DFT results

| formula | space group | case | functional | remark | result |
|---|---|---|---|---|---|
| cadmium metasilicate (CdSiO3) | R-3c | at the lattice parameters of ZnSiO3 | GGA-PBEsol | - | bulk modulus B0 361 GPa |
| americium monophosphide (AmP) | R-3m | - | PBEsol+SOC | not the ground state | N(E) within ~0.4 eV of EF 1.857 states/eV per atom; largest atomic spin magnetic moment 5.617 Bohr magnetons; maximum absolute local orbital moment 1.169 Bohr magnetons |
| Ti3NbFe | C2/m | - | MACE-MPA-0 (machine-learned potential) | - | lowest zone-center optical phonon frequency (negative if imaginary) 81.33 cm^-1 |
| Mg2RuFeO6 | R3 | R3 order with 100% unlike pairs | HSEsol | doubtful: the run may have ended in a false, metastable or unconverged electronic or spin state | net spin moment 0.4 μB/atom |
| C5Cl3MnO5Sn | P2_1/c | under biaxial strain of -2% in the (001) plane | rVV10 | - | CBM effective mass 1.76 m0 |
| CoPtFe6 | P-6m2 | - | HSE | not the ground state | net spin moment 2.6 μB/atom |
| Ti3HfCN3 | P4/mmm | +4.5% axial strain in the [110] direction | GGA-PBEsol | - | N(E) within ~0.2 eV of EF 0.386 states/eV per atom; strain-induced change in total energy 27.41 meV/atom; longitudinal stress in uniaxial tension (+) or compression (−) 18.53 GPa |
| infinite-layer SrCuO2 | P4/mmm | +1.5% axial strain in the [001] direction | HSE | - | N(E) within ~0.2 eV of EF 0.139 states/eV per atom; strain-induced change in total energy 1.567 meV/atom; longitudinal stress in uniaxial tension (+) or compression (−) 2.481 GPa |
| Li3ScBi2 | P-3m1 | on the lattice of Li3YBi2 | GGA-PBEsol | - | N(E) within ~0.2 eV of EF 0.161 states/eV per atom |
| Rb2TiH5 | P4/mmm | - | PBEsol+DMFT | - | largest long-lived d-shell local moment in the paramagnetic state 1.020 Bohr magnetons; largest instantaneous d-electron local moment 1.507 Bohr magnetons |
| Ta2WB6 | R-3m | +2% axial strain in the [11-20] direction | HSE | - | N(E) within ~0.2 eV of EF 0.308 states/eV per atom |
| Fe2ZnAl | I4/mmm | no spin | BEEF-vdW | - | N(E) within ~0.4 eV of EF 1.622 states/eV per atom; energy relative to the ferromagnetically initialized state 412.0 meV per Fe atom |
| Rh8CuNi | P4/mmm | pressurized to 4 GPa | r²SCAN | - | ΔV/V0 -1.487 % |
| TiNiGe | P-62m | - | TM | doubtful: it includes the strain energy of another functional's geometry | heat of formation -0.7 eV atom⁻¹ |
| Cs2HAuCl6 | I4/mmm | - | PET-OMat-S (machine-learned potential) | - | lowest zone-center optical phonon frequency (negative if imaginary) 24.51 cm^-1 |
| Sc4RuNi2Zn | R-3m | - | HSEsol | - | cell volume per atom 16 Å^3/atom |